Simulation summary

We ran r2SCAN on an ordered alloy with Cl on 1 of 8 N sites in TiN (Fm-3m) (neutral Ti8N7Cl cell of symmetry Fm-3m, in tension along [100], other stresses relaxed) and found that its smallest titanium–chlorine separation at maximum stress between atoms that were neighbours at zero strain is 2.32 Å, its longest Ti-Cl distance at maximum stress among pairs that are neighbours in the undeformed lattice is 2.90 Å, its smallest titanium–nitrogen separation at maximum stress between atoms that were neighbours at zero strain is 1.91 Å and its longest Ti-N distance at maximum stress among pairs that are neighbours in the undeformed lattice is 2.56 Å.

We ran r²SCAN on r²SCAN+rVV10 geometries on a surface O atom (bonded to H, and to Al of the adsorbate; accepting an H bond from O; 0.9 Å above the adsorbate-free surface's top heavy atom) beside reacted AlEt3 (split into C4H11AlO (with OH from the slab, with no bond to the surface) and C2H5 (on Si)) on (OH + H)/Si0.5Ge0.5(100) (Si–OH and Ge–H on each dimer, alternate sides of the row) (0.82 nm⁻² coverage) (remark: one random arrangement of the alloy; other products may be lower) and found that its Bader charge on O in the ground state is -1.46 e and its Bader atomic charge q(O) in the core-hole final state, hole charge counted is -0.88 e.

When an O atom (neighbours Ga at 1.86 Å (which has 4 O), Ga at 1.87 Å (4 O), Ga at 1.89 Å (4 O)) in In-Ga-O in the amorphous phase (In:Ga at. ratio 1:5) (quenched structure 5, no defects) is calculated with r²SCAN ΔSCF (remark: not checked against measurements; a learned potential made the glass), the O 1s core-level shift (CLS) from the mean O binding energy in the pristine film is 0.58 eV.

When an O atom (of a hydroxyl; neighbours Ga at 1.87 Å (which has 4 O), Ga at 1.96 Å (5 O); H at 0.986 Å; 0.99 Å from the defect) at interstitial H (charge -1; as a hydroxyl; nearest metals Ga at 2.5 Å, Ga at 2.5 Å, Ga at 2.7 Å, Ga at 2.9 Å and Ga at 3.1 Å) in amorphous-phase Ga2O3 is calculated with r²SCAN ΔSCF (remark: a learned potential made the glass; metals trap two of the electrons; without the cell's charged background, about 0.2 eV higher per unit of positive charge), the O 1s core-level shift (CLS) from the mean O binding energy in the pristine film is 1.47 eV.

When the oxidation of the Si–Ge bond in SiH(GeH3)2-GeH3 (a cluster model of SiGe) by aqueous H2O2 in the presence of F⁻ (3 additional explicit water molecules, 1 M preassociated etchant, stepwise oxidation) is calculated with r²SCAN-D4/SMD//B3LYP-D4 (remark: this method missed its lab check; ωB97M-V's barriers for Ge and SiGe are far above those from measured etch rates), the free energy of activation ΔG_act (25 °C, max. rise from reactants or any prior minimum) is 71.4 kJ/mol and the log10 of the pseudo-first-order Eyring rate constant per bond in s⁻¹ at 25 °C and 1 mol/L preassociated etchant is 0.3.

When Mn-substituted Mo site at the tetragonal MoSi2(110)–β-Si3N4(0001) coincidence-lattice interface (solute at the most compressed of the Mo sites, 0.53 nm² of interface per solute, matching 3:1 surface unit cells, rotated 29.9°, Si3N4 at 3.1% and 2.8% strain) is calculated with r2SCAN (remark: not checked against measurements; an idealized interface, with no sites tried inside the Si3N4), the segregation energy from substitutional solution in the MoSi2 bulk (negative when the solute is bound) is -1.84 eV.

When the hydrolysis of the Si-H bond of Si(GeH3)3-H (a cluster model of SiGe) by water assisted by NH3 in aqueous solution (1 M etchant, 3 more waters treated explicitly, associative channel) is calculated with ωB97M-V/SMD//B3LYP-D4 (remark: this method missed its lab check), the gas-phase electronic contribution to the activation free energy at 25 °C is 35.6 kJ/mol, the continuum solvation contribution to ΔG‡ at 25 °C is 21.3 kJ/mol, the ΔZPVE term in ΔG‡ (25 °C) is -6.1 kJ/mol, the thermal enthalpy contribution to the Gibbs free energy of activation at 25 °C is -0.2 kJ/mol and the entropy term (-TΔS) of the free energy barrier at 25 °C is 57.7 kJ/mol.

When the reaction Al(EtCp)(CH3)* → Al(EtCp)* + CH3* on Al-terminated NiAl(100) is calculated with r²SCAN+rVV10//rev-vdW-DF2 (remark: this method puts whole depositions too far uphill; an adsorbate's ring lies on the surface, and has nearly left its metal), the reaction energy with each species adsorbed separately is -0.43 eV.